Within rev-vdW-DF2, one Fe atom on free-standing monolayer 1H-TaS2 with one S vacancy in the upper face (where it lands from below) (remark: the spin state depends on the k-mesh) is found to have a Hirshfeld spin moment of Fe of 2.14 Bohr magnetons and a spin moment of the whole cell (N↑ − N↓) of 2.56 Bohr magnetons.